Computed values

bare ruthenium(0001), reaction Ru(PhEt)(Et-chd) → Ru(PhEt)* + Et-chd* (Ru(PhEt)(Et-chd) = (1-ethyl-1,4-cyclohexadiene)(ethylbenzene)ruthenium) at a full inhibitor layer of acetylacetone (enol) (bound by Hacac → C5H7O2* + ½ H2; 2.5 per nm²), less one molecule per cell,, 1.57 nm² of surface per supercell by optB88-vdW//r2SCAN+rVV10 (remark: not checked against measurements; a spectator ligand has slipped on or left its metal; the inhibitors move aside, over an unknown barrier) -> ΔE_rxn (separated reactants → adsorbed products) -1.29 eV
the reaction Al(C2H5)3Br* + TaBr4* → Al(C2H5)2Br* + Ta(C2H5)Br4* on Al-terminated Al3Ta(110) by optB88-vdW//rev-vdW-DF2 (remark: this method puts whole depositions too far uphill) -> reaction energy for separately adsorbed reactants and products 0.51 eV
α-Al, at the r2SCAN equilibrium geometry by HSE -> ρλ at constant λ 5.21 ×10⁻¹⁶ Ω m²
free-standing (112) slab of tetragonal (P42/nmc) Hf0.5Zr0.5O2 with 5 cation layers, indexed with a = 3.6 Å, b = 3.6 Å, c = 5.2 Å, alternating Hf/Zr layers, no adsorbates by HSE06 on r2SCAN+rVV10 geometries (remark: not checked against measurements; the film left that phase as it relaxed, and what it became depends on the search; the k-mesh can miss a band edge) -> energy from the valence band maximum to the vacuum level (average of both surfaces) 7.07 eV, mean of the top- and bottom-surface EAs 2.26 eV, computed band gap (counting any surface states) 4.82 eV